Calculated properties

polar orthorhombic ZrO₂ (space group 29) with cation-site Mg at 3.12% and compensating O vacancies on 1.56% of the O sublattice (uniform switching with polar-spacer interchange, (001) film, ε_biax = -3%, one quasirandom Zr₃₁MgO₆₃ cell) was studied in DFT-PBEsol (remark: not checked against measurements), where its switching barrier equals 48.8 meV per formula unit, its energy of the reversed state relative to the start, with the dopants left in place equals 28.3 meV per formula unit and its spontaneous polarization (half the charge switched along c) equals 59.1 μC/cm².
w-Al₀.₆₇Sc₀.₃₃N:(Ca,O) with Ca substituting 8.33% of cations and O substituting 8.33% of anions (zero external stress, single Al₂₈Sc₁₆Ca₄N₄₄O₄ SQS cell, concerted ferroelectric switching via layered hexagonal geometry) was studied in DFT-PBEsol (remark: not checked against measurements), where its switching barrier equals 67.0 meV per formula unit, its energy of the reversed state relative to the start, with the dopants left in place equals 13.0 meV per formula unit and its spontaneous polarization (half the charge switched along c) equals 97.0 μC/cm².
Within DFT-PBEsol, Pca2₁ HfO₂ with Sc on 6.25% and Nb on 6.25% of the cation sites (stress-free, one Hf₂₈Sc₂Nb₂O₆₄ SQS, homogeneous ferroelectric reversal along the tetragonal-mediated path) (remark: not checked against measurements) is found to have a switching barrier of 74.5 meV per formula unit, an energy of the reversed state relative to the start, with the dopants left in place of -0.6 meV per formula unit and a spontaneous polarization (half the charge switched along c) of 55.1 μC/cm².
Within r2SCAN+rVV10, wurtzite AlN with Lu on 33.3% of the cation sites (stress-free, one quasi-random Al32Lu16N48 cell, uniform polarization reversal through the layered hexagonal structure) (remark: not checked against measurements) is found to have a switching barrier of 167.6 meV per formula unit, an energy of the reversed state relative to the start, with the dopants left in place of 1.9 meV per formula unit and a spontaneous polarization (half the charge switched along c) of 109.1 μC/cm².
Within r2SCAN+rVV10, Pca21-phase ZrO₂ doped with 6.25% Y and 3.12% Ce (cation-site basis) and containing 1.56% compensating O vacancies (O-site basis) (stress-free, one SQS (Zr₂₉Y₂CeO₆₃), homogeneous switching, polar layers become spacers and spacers become polar) (remark: not checked against measurements) is found to have a switching barrier of 32.4 meV per formula unit, an energy of the reversed state relative to the start, with the dopants left in place of 20.0 meV per formula unit and a spontaneous polarization (half the charge switched along c) of 45.0 μC/cm².
Pca21-phase HfO₂ doped with 6.25% Gd and 3.12% Si (cation-site basis) and containing 1.56% compensating O vacancies (O-site basis) (stress-free, one Hf₂₉Gd₂SiO₆₃ SQS, homogeneous ferroelectric reversal along the tetragonal-mediated path) was studied in DFT-r2SCAN (remark: not checked against measurements), where its switching barrier equals 53.8 meV per formula unit, its energy of the reversed state relative to the start, with the dopants left in place equals 37.4 meV per formula unit and its spontaneous polarization (half the charge switched along c) equals 43.7 μC/cm².
wurtzite-structure AlN alloyed with B at 8.33% cation-site occupancy, B atoms filling entire columns along c (stress: 0, cell: Al₄₄B₄N₄₈, polarization switching: homogeneous, path: via layered hexagonal) was studied in HSE06 on r2SCAN+rVV10 geometries (remark: not checked against measurements), where its switching barrier equals 321.3 meV per formula unit.
wurtzite Al0.75Sc0.25N with Ga on 8.33% of the cation sites ((0001) film at -1% biaxial strain, one quasi-random Al32Sc12Ga4N48 cell, uniform polarization reversal through the layered hexagonal structure) was studied in DFT-PBEsol (remark: not checked against measurements), where its switching barrier equals 339.5 meV per formula unit and its energy of the reversed state relative to the start, with the dopants left in place equals 4.6 meV per formula unit.
polar orthorhombic (Pca21) HfO2 with La on 6.25% of the cation sites, Y on 6.25% of the cation sites and compensating vacancies on 3.12% of the O sites (stress-free, one quasi-random Hf28La2Y2O62 cell, lowest unconstrained path found for polarization reversal in 32 formula units) was studied in r2SCAN+rVV10 (remark: not checked against measurements), where its switching barrier equals 8.6 meV per formula unit.
Within DFT (LDA), polar orthorhombic ZrO₂ (space group 29) with cation-site Ca at 3.12% and compensating O vacancies on 1.56% of the O sublattice ((111) thin film, in-plane biaxial strain 0%, one Zr₃₁CaO₆₃ quasirandom supercell, homogeneous ferroelectric switching along the Pbcm path in which O²⁻ penetrates the cation planes) (remark: not checked against measurements) is found to have a switching barrier of 136.6 meV per formula unit, an energy of the reversed state relative to the start, with the dopants left in place of -0.1 meV per formula unit and a spontaneous polarization (half the charge switched along c) of 65.4 μC/cm².
polar orthorhombic (Pca21) ZrO2 with Al on 3.12% of the cation sites and F on 1.56% of the anion sites (stress-free, one quasi-random Zr31AlO63F cell, uniform polarization reversal through the tetragonal structure) was studied in DFT-PBEsol (remark: not checked against measurements), where its switching barrier equals 37.5 meV per formula unit, its energy of the reversed state relative to the start, with the dopants left in place equals 9.1 meV per formula unit and its spontaneous polarization (half the charge switched along c) equals 50.3 μC/cm².
Within DFT-r2SCAN, Pca2₁ ZrO₂ with In on 3.12% and Ta on 3.12% of the cation sites (stress-free, one Zr₃₀InTaO₆₄ SQS, homogeneous ferroelectric reversal along the tetragonal-mediated path) (remark: not checked against measurements) is found to have a switching barrier of 40.6 meV per formula unit, an energy of the reversed state relative to the start, with the dopants left in place of -0.8 meV per formula unit and a spontaneous polarization (half the charge switched along c) of 51.3 μC/cm².
Within DFT-r2SCAN, wurtzite Ga0.75Sc0.25N with O on 12.5% of the anion sites and compensating vacancies on 4.17% of the cation sites (stress-free, one quasi-random Ga34Sc12N42O6 cell, lowest unconstrained path found for polarization reversal in 48 formula units) (remark: not checked against measurements) is found to have a switching barrier of 77.5 meV per formula unit.
HfO₂:Zr in the polar orthorhombic phase at 75% cation substitution, the dopants filling adjacent (100) cation planes in turn (crossing pathway (O through the cation planes, via Pbcm), uniform ferroelectric switching in a Zr₂₄Hf₈O₆₄ supercell at zero stress) was studied in DFT-PBEsol (remark: not checked against measurements), where its switching barrier equals 143.5 meV per formula unit, its energy of the reversed state relative to the start, with the dopants left in place equals 0.0 meV per formula unit and its spontaneous polarization (half the charge switched along c) equals 66.5 μC/cm².
Within DFT (LDA), (Mg, Hf)-codoped w-GaN with Mg on 8.33% and Hf on 8.33% of cation sites (zero external stress, single Ga₄₀Mg₄Hf₄N₄₈ SQS cell, lowest-lying free (unconstrained) switching path found, 48-f.u. cell) (remark: not checked against measurements) is found to have a switching barrier of 102.5 meV per formula unit.
Y-doped wurtzite AlN with Y on 16.7% of cation sites ((0001) film with εxx = εyy = +1% in the film plane, one Al₄₀Y₈N₄₈ SQS supercell, all dipoles reversed together via the layered hexagonal structure) was studied in r2SCAN+rVV10 (remark: not checked against measurements), where its switching barrier equals 336.2 meV per formula unit and its energy of the reversed state relative to the start, with the dopants left in place equals 4.1 meV per formula unit.
Within DFT (LDA), Pca21-phase HfO₂ doped with 6.25% Gd and 3.12% Ce (cation-site basis) and containing 1.56% compensating O vacancies (O-site basis) (zero external stress, single Hf₂₉Gd₂CeO₆₃ SQS cell, lowest-lying free (unconstrained) switching path found, 32-f.u. cell) (remark: not checked against measurements) is found to have a switching barrier of 47.1 meV per formula unit.
Within DFT-r2SCAN, (Zn, Si)-codoped w-Al₀.₇₅Sc₀.₂₅N with Zn on 8.33% and Si on 8.33% of cation sites (zero external stress, single Al₂₈Sc₁₂Si₄Zn₄N₄₈ SQS cell, lowest-lying free (unconstrained) switching path found, 48-f.u. cell) (remark: not checked against measurements) is found to have a switching barrier of 67.5 meV per formula unit.
Pca2₁ HfO₂ ((101) film at -2% in-plane biaxial strain, single-domain switching, polar and nonpolar (spacer) layers trading places) was studied in DFT-PBEsol (remark: not checked against measurements), where its switching barrier equals 45.5 meV per formula unit and its spontaneous polarization (half the charge switched along c) equals 58.3 μC/cm².
(Mg, Hf)-codoped w-GaN with Mg on 12.5% and Hf on 12.5% of cation sites (zero external stress, single Ga₃₆Mg₆Hf₆N₄₈ SQS cell, lowest-lying free (unconstrained) switching path found, 48-f.u. cell) was studied in DFT (LDA) (remark: not checked against measurements), where its switching barrier equals 88.2 meV per formula unit.
wurtzite Al₀.₆₇Sc₀.₃₃N with Mg on 6.25% of the cation sites and compensating vacancies on 2.08% of the N sites (zero external stress, single Al₂₉Sc₁₆Mg₃N₄₇ SQS cell, lowest-lying free (unconstrained) switching path found, 48-f.u. cell) was studied in DFT-r2SCAN (remark: not checked against measurements), where its switching barrier equals 70.0 meV per formula unit.
Hf₀.₅Zr₀.₅O₂ (Pca2₁) doped with Ce at 6.25% of the cation sublattice ((111) thin film, in-plane biaxial strain +1%, one Hf₁₅Zr₁₅Ce₂O₆₄ quasirandom supercell, homogeneous ferroelectric switching along the Pbcm path in which O²⁻ penetrates the cation planes) was studied in HSE06 on r2SCAN+rVV10 geometries (remark: not checked against measurements), where its switching barrier equals 185.1 meV per formula unit.
Within DFT (LDA), Yb-doped wurtzite AlN with Yb on 16.7% of cation sites (zero external stress, single Al₄₀Yb₈N₄₈ SQS cell, lowest-lying free (unconstrained) switching path found, 48-f.u. cell) (remark: not checked against measurements) is found to have a switching barrier of 74.9 meV per formula unit.
polar orthorhombic Hf₀.₅Zr₀.₅O₂ (space group 29) with cation-site Y at 6.25% and compensating O vacancies on 1.56% of the O sublattice ((111) thin film, in-plane biaxial strain +2%, one Hf₁₅Zr₁₅Y₂O₆₃ quasirandom supercell, homogeneous ferroelectric switching along the Pbcm path in which O²⁻ penetrates the cation planes) was studied in r2SCAN+rVV10 (remark: not checked against measurements), where its switching barrier equals 159.9 meV per formula unit, its energy of the reversed state relative to the start, with the dopants left in place equals -2.5 meV per formula unit, its spontaneous polarization (half the charge switched along c) equals 70.0 μC/cm² and its spontaneous polarization (normal to the film) equals 39.7 μC/cm².